Calculated properties

We ran r2SCAN on a Ga atom (bonded to 4 O; 2.39 Å from the defect) at interstitial H (charge -1; as a hydroxyl; nearest metals Ga at 2.4 Å, Ga at 2.5 Å, Ga at 2.5 Å, Ga at 2.7 Å and In at 3.3 Å) in amorphous indium gallium zinc oxide with an atomic ratio of In:Ga:Zn = 1:3:2 (remark: such values missed their lab check; a learned potential made the glass; it may ionize in a larger cell; metals trap two of the electrons, and in HSE06 such forms are almost never as stable as charge +1; the sign means little, as η is near 1) and found that its ⁷¹Ga C_Q is 15.8 MHz and its electric-field-gradient (EFG) asymmetry η is 0.98.
We ran LAK on r²SCAN geometries on a Ga atom (bonded to 4 O; 2.51 Å from the defect) at interstitial H (charge -1; as a hydroxyl; nearest metals Zn at 2.4 Å, Zn at 2.5 Å, Ga at 2.5 Å, Ga at 2.5 Å and In at 2.8 Å) in InGaZnO$_{4}$ in the amorphous phase (remark: such values missed their lab check; a learned potential made the glass; metals trap two of the electrons, and in HSE06 such forms are almost never as stable as charge +1) and found that its ⁷¹Ga C_Q is 12.1 MHz.
We ran HSE06 on r²SCAN geometries on a Ga atom (bonded to 5 O at 1.83 to 2.28 Å) in Ga$_{2}$O$_{3}$ in the amorphous phase (pristine, quenched model 2) (remark: such values missed their lab check; a learned potential made the glass) and found that its ⁷¹Ga C_Q is -15.7 MHz.
When a Ga atom (neighbours O at 1.81, 1.88 and 1.96 Å; H at 1.57 Å; nearest metal Zn at 2.79 Å; 1.57 Å from the defect) at an O vacancy holding two H (charge 0; as two H on metals; the missing O was bonded to 1 In, 1 Ga and 2 Zn; nearest metals In at 1.9 Å, Zn at 2.4 Å, Zn at 2.4 Å, Ga at 2.7 Å and Zn at 3.4 Å) in amorphous In-Ga-Zn oxide (In:Ga:Zn = 1:1:2) is calculated with r2SCAN (remark: such values missed their lab check; a learned potential made the glass; includes a lasting rearrangement of the glass), the ⁷¹Ga C_Q is 28.3 MHz and the electric-field-gradient (EFG) asymmetry η is 0.45.
When a Ga atom (bonded to 4 O; 3.00 Å from the defect) at an O vacancy holding two H (charge 0; as two H on metals; the missing O was bonded to 1 In and 2 Ga; nearest metals Ga at 1.8 Å, In at 2.1 Å, Ga at 2.9 Å, Ga at 3.0 Å and Ga at 3.3 Å) in amorphous In-Ga oxide (In:Ga = 1:1) is calculated with HSE06 on r²SCAN geometries (remark: such values missed their lab check; a learned potential made the glass; includes a lasting rearrangement of the glass; the sign means little, as η is near 1), the ⁷¹Ga C_Q is 10.2 MHz.
When a Ga atom (bonded to 4 O; 3.14 Å from the defect) at interstitial H (charge -1; as H on metal; nearest metals In at 1.8 Å, In at 1.9 Å, Ga at 3.1 Å, In at 3.2 Å and In at 3.4 Å) in amorphous InGaO_x (In/Ga = 3/1) is calculated with HSE06 on r²SCAN geometries (remark: such values missed their lab check; a learned potential made the glass; usually not the lowest form at this charge; includes a lasting rearrangement of the glass), the ⁷¹Ga C_Q is -11.5 MHz.
We ran r2SCAN on a Ga atom (bonded to 4 O; 3.95 Å from the defect) at an O vacancy (charge +2; the missing O was bonded to 1 Ga and 3 Zn; nearest metals Zn at 2.1 Å, Ga at 2.3 Å, Zn at 2.5 Å, Zn at 2.6 Å and Zn at 3.1 Å) in amorphous indium gallium zinc oxide with an atomic ratio of In:Ga:Zn = 1:3:6 (remark: such values missed their lab check; a learned potential made the glass; includes a lasting rearrangement of the glass) and found that its ⁷¹Ga C_Q is -11.5 MHz and its electric-field-gradient (EFG) asymmetry η is 0.51.
When a Ga atom (bonded to 4 O; 3.43 Å from the defect) at an O vacancy holding one H (charge +1; as H on metal; the missing O was bonded to 1 In, 2 Ga and 1 Zn; nearest metals Ga at 2.0 Å, Ga at 2.2 Å, Zn at 2.2 Å, In at 2.6 Å and Ga at 2.9 Å) in amorphous indium gallium zinc oxide with an atomic ratio of In:Ga:Zn = 2:3:1 is calculated with LAK on r²SCAN geometries (remark: such values missed their lab check; a learned potential made the glass; includes a lasting rearrangement of the glass; the sign means little, as η is near 1), the ⁷¹Ga C_Q is 12.0 MHz.
When a Ga atom (bonded to 4 O; 2.90 Å from the defect) at an O vacancy (charge +2; the missing O was bonded to 1 In and 2 Ga; nearest metals Ga at 2.4 Å, In at 2.5 Å, Ga at 2.9 Å, Ga at 2.9 Å and Ga at 3.3 Å) in amorphous indium gallium zinc oxide with an atomic ratio of In:Ga:Zn = 1:4:1 is calculated with HSE06 on r²SCAN geometries (remark: such values missed their lab check; a learned potential made the glass), the ⁷¹Ga C_Q is -11.4 MHz.
When a Ga atom (bonded to 4 O at 1.82 to 1.87 Å) (the higher in coupling of 2 such) in amorphous In-Ga-Zn oxide (In:Ga:Zn = 2:2:1) (defect-free, quenched sample 8) is calculated with HSE06 on r²SCAN geometries (remark: such values missed their lab check; a learned potential made the glass), the ⁷¹Ga C_Q is 20.2 MHz.
We ran LAK on r²SCAN geometries on a Ga atom (bonded to 4 O; 3.26 Å from the defect) at an O vacancy holding two H (charge +2; as one H on metal and a hydroxyl; the missing O was bonded to 1 In, 1 Ga and 2 Zn; nearest metals Ga at 1.8 Å, Zn at 2.1 Å, In at 2.5 Å, Zn at 2.9 Å and Zn at 3.5 Å) in amorphous indium gallium zinc oxide with an atomic ratio of In:Ga:Zn = 4:2:3 (remark: such values missed their lab check; a learned potential made the glass) and found that its ⁷¹Ga C_Q is 12.9 MHz.
When a Ga atom (bonded to 4 O; 3.51 Å from the defect) at interstitial H (charge +1; as a hydroxyl; nearest metals Ga at 2.4 Å, In at 2.5 Å, Ga at 2.6 Å, In at 2.7 Å and Ga at 2.8 Å) in amorphous InGaO_x (In/Ga = 1/2) is calculated with HSE06 on r²SCAN geometries (remark: such values missed their lab check; a learned potential made the glass), the ⁷¹Ga C_Q is -21.5 MHz.